Simulation summary

We ran DFT-HSE06 on Ca2 Cl2 Cu3 O4 (space group I4/mmm) (carriers: holes) (remark: without spin-orbit coupling) and found that its hole mass in HSE06, in the lightest direction is 0.72 mₑ, its density-of-states mass of the holes in HSE06 is 1.85 mₑ, its assured density-of-states mass of the holes in HSE06 is 1.85 mₑ, its complexity factor of the holes in HSE06 is 2.2, its assured complexity factor of the holes in HSE06 is 2.2 and its least vertical distance from the holes' band to the next, near its edge, in HSE06 is 1.02 eV.

We ran DFT-HSE06 on H1 S1 Sc1 (space group P-6m2) (carriers: holes) and found that its hole mass in HSE06, in the lightest direction is 0.12 mₑ, its hole mass in HSE06, in the heaviest direction is 0.82 mₑ, its assured density-of-states mass of the holes in HSE06 is 0.22 mₑ, its complexity factor of the holes in HSE06 is 1.5, its assured complexity factor of the holes in HSE06 is 1.5 and its least vertical distance from the holes' band to the next, near its edge, in HSE06 is 1.87 eV.

We ran DFT-HSE06 on ordered W0.5Mo0.5Se2 (space group P-6m2) (carriers: holes) and found that its hole mass in HSE06, in the lightest direction is 0.38 mₑ, its hole mass in HSE06, in the heaviest direction is 4.78 mₑ, its density-of-states mass of the holes in HSE06 is 0.74 mₑ, its assured density-of-states mass of the holes in HSE06 is 0.70 mₑ, its complexity factor of the holes in HSE06 is 1.6 and its assured complexity factor of the holes in HSE06 is 1.5.

We ran DFT-HSE06 on Br5 K1 Sn2 (space group I4/mcm) (carriers: holes) and found that its hole mass in HSE06, in the lightest direction is 1.44 mₑ, its hole mass in HSE06, in the heaviest direction is 1.90 mₑ, its density-of-states mass of the holes in HSE06 is 3.89 mₑ, its assured density-of-states mass of the holes in HSE06 is 3.89 mₑ, its complexity factor of the holes in HSE06 is 3.4 and its assured complexity factor of the holes in HSE06 is 3.4.